LiSbTeO6 [P312]; r2SCAN meta-GGA; cell volume per atom: 12 Å³/atom
SnICl [Pca2_1]; rev-vdW-DF2; cell volume per atom: 32 Å³/atom